Calculated properties

Task: estimate the HSE06-D3(BJ)//r2SCAN+rVV10 result for the reaction O-AlMe2* + MeOH → O-AlMe(OMe)* + CH4 (co-reactant's ligand exchange; following O-H* + AlMe3 → O-AlMe2* + CH4; the grafted Al is bonded to one O and one OH of the surface) on α-cristobalite SiO2(101) with 4.9 single silanols per nm² (1.63 nm² cell).
Answer: lowest unoccupied orbital energy of the slab on the vacuum scale after the step, once any gaseous product has left -1.12 eV